With HSE06 on r²SCAN geometries, we obtain for an O atom (bonded to 3 In and 1 Zn; 2.74 Å from the defect) at interstitial H (charge +1; as a hydroxyl; nearest metals Zn at 2.2 Å, Zn at 2.4 Å, Zn at 2.5 Å, In at 2.6 Å and In at 2.7 Å) in amorphous indium zinc oxide with an atomic In:Zn ratio of 1:1 (remark: such values missed their lab check; a learned potential made the glass; includes a lasting rearrangement of the glass) a NQCC C_Q for ¹⁷O of 2.27 MHz.